KIr2B2 [I4/mmm]
functional: DFT-r2SCAN
total magnetic moment per atom: 0.0 μ_B/atom

Li2(NH3)2AsH [C2]
functional: vdW-DF3-opt2
cell volume per atom: 11 Å^3/atom

HgMn3O7 [P-1], (001) surface
functional: the study of adsorption in HSE06+D4 (starting from r²SCAN's structures)
E_ads of H₂O (HSE06+D4): -0.99 eV
E_ads of NH₃ (HSE06+D4): -1.52 eV
E_ads(H₂O) − E_ads(NH₃) (HSE06+D4): 0.53 eV

In₂Se₂S [R3m]
functional: r²SCAN+rVV10
D_calc: 5.26 g/cm^3
E_compound − E_competing phases: 2 meV/atom
E_coh per atom: 3.46 eV atom⁻¹

Cu₂CdGeTeS₃ [Cm]
functional: DFT-HSE06
calculated E_gap: 1.2 eV

Gd₃InO₆ [R3̄]
functional: DFT-HSE06
calculated minimum direct energy gap: 5.21 eV
calculated band gap with SOC: 4.97 eV

Zr₁₃Pd₁₁Cu₂Pb₁₃ [P1]
functional: DFT-r2SCAN
E_f: -0.6 eV atom⁻¹

Ag14RhI3F12 [C2/m]
functional: r²SCANh
D_calc: 7.46 g/cm^3
E_compound − E_competing phases: 93 meV/atom

ZrSe₂S [P2₁/m]
functional: optB86b-vdW
total magnetic moment per atom: 0.0 μ_B/atom

GaAlGe₂Se₂ [R3m], (0001) slab
functional: r²SCAN+rVV10
surface formation energy: 0.1 J/m^2

NbSeS [P321]
functional: r²SCAN+rVV10
cell volume per atom: 22 Å^3/atom

AcSi [Cmcm]
functional: DFT-r2SCAN
cell volume per atom: 29 Å^3/atom

Y₆Al₂N [Fm3̄m]
functional: r²SCAN+rVV10
elongation of the Wulff shape: 1
flatness of the Wulff polyhedron: 1
surface area fraction of the dominant form on the equilibrium crystal shape: 41 %
area-averaged γ of the equilibrium crystal shape (ECS): 1.25 J/m^2
energy of formation for a particle 5 nanometres in size: -0.404 eV atom⁻¹
degree of sphericity of the equilibrium crystal habit: 0.95

LiTa₂N₃ [P3₁12]
functional: DFT-r2SCAN
E_f: -1.3 eV atom⁻¹

BaScSi₃ [P6/mmm]
functional: r²SCAN+rVV10
cell volume per atom: 24 Å^3/atom

Cu₂GaAlSe₂S₂ [C2]
functional: DFT-HSE06
calculated E_gap: 2.2 eV

ScMn₂Co₂Ni₂SnSb₂ [I4̄m2]
functional: DFT-r2SCAN
remark: the magnetic order is undecided
total magnetic moment per atom: 0.0 μ_B/atom

CdO₂ [Pnnm]
functional: r²SCAN+rVV10
total magnetic moment per atom: 0.0 μ_B/atom

Nd₆O₇Se₂ [P3̄m1]
functional: DFT-HSE06
remark: 4f levels left out
calculated minimum direct energy gap: 3.50 eV

BaPt₈HgSi₈ [P4/m]
functional: DFT-r2SCAN
cell volume per atom: 18 Å^3/atom

AgAl₂F₇ [P1̄]
functional: DFT-HSE06
calculated E_gap: 4.8 eV

Co₂Ni₂Pt₅ [C2/m]
functional: DFT-r2SCAN
E_f: -0.1 eV atom⁻¹

Ba9Sc2Si6O24 [R-3]
functional: DFT-r2SCAN
bulk modulus: 90 GPa

V₃Cd₄C₂ [R3̄m]
functional: DFT-r2SCAN
D_calc: 7.90 g/cm^3
E_compound − E_competing phases: 32 meV/atom
E_coh per atom: 4.03 eV atom⁻¹
density of states at the Fermi energy: 0.50 per eV per atom